r²SCAN gives V11S21 (space group R-3, no. 148) an E_form of -1.05 eV per atom.

r2SCAN+rVV10 gives LuCoScSbI2 (space group R3m) an E_form of -1.02 eV per atom.

When Na3PO4 (P-421c) is measured, the formation enthalpy is -451.4 kcal/mol, or -2.447 eV/atom. r²SCAN predicts that sodium orthophosphate (space group P-43n, no. 218) has an E_form of -2.33 eV per atom.

r2SCAN+rVV10 gives RbNaBa5Sc4Sn4 (space group I4mm) an E_form of -0.55 eV per atom.

r²SCAN predicts that TaWCoBi (space group Cmcm, no. 63) has an E_form of 0.01 eV per atom.

HSE gives NaBa3Cu2Se3F3 (space group Pmmn, no. 59) an E_form of -2.31 eV per atom.

r²SCAN predicts that MoSi14PN32 (space group P1) has an E_form of -0.47 eV per atom.

r²SCAN predicts that Bi2Mg9O9 (space group Cmme) has an E_form of -2.58 eV per atom.

r2SCAN+rVV10 gives In4TeSe5 (space group Imma) an E_form of -0.62 eV per atom.

r²SCAN predicts that Ca3O (space group P-3m1, no. 164) (no spin) has an E_form of -1.47 eV per atom.

r2SCAN+U gives copper manganite (space group P4122, no. 91) an E_form of -1.65 eV per atom.

r²SCAN predicts that CsLa3Hf4Sb2Te2O24 (space group P-3, no. 147) has an E_form of -2.71 eV per atom.

r²SCAN predicts that Ba2AcSF5 (space group P4/nmm, no. 129) has an E_form of -3.95 eV per atom.

GGA-PBEsol gives W2OsN (space group P-6m2, no. 187) an E_form of -0.34 eV per atom.

r²SCAN predicts that Rb2HfGeO5 (space group Cmcm) has an E_form of -2.54 eV per atom.

Experiment gives As2Te3 (C2/m) a formation enthalpy of -37.656 kJ/mol (298.15 K). r2SCAN+D4 predicts that beta-diarsenic tritelluride (space group R-3m, no. 166) has an E_form of 0.02 eV per atom.

In experiments on W5Si3 (I4/mcm), the formation enthalpy is -167 kJ/mol (298 K). r²SCAN predicts that pentatungsten trisilicide (space group I4/mcm, no. 140) has an E_form of -0.16 eV per atom.

r2SCAN+rVV10 gives Li4Cd2As2S (space group P-3m1, no. 164) an E_form of -0.83 eV per atom.

r²SCAN gives ScZr2Ga (space group P4/mmm, no. 123) an E_form of -0.32 eV per atom.

r2SCAN+rVV10 predicts that Zn6InAl8Sb9Te6 (space group C2, no. 5) has an E_form of -0.32 eV per atom.

HSE predicts that Ag3Al2Si3BO12 (space group P21, no. 4) has an E_form of -2.32 eV per atom.

r2SCAN+rVV10 gives Mo2SiSe2S4 (space group Cmm2, no. 35) an E_form of -0.79 eV per atom.

r2SCAN+U gives Cs2Ba2Mn3TeO12 (space group P-3m1, no. 164) an E_form of -2.05 eV per atom.

r2SCANh predicts that Ag15CuTa15NbO48 (space group P1, no. 1) has an E_form of -2.24 eV per atom.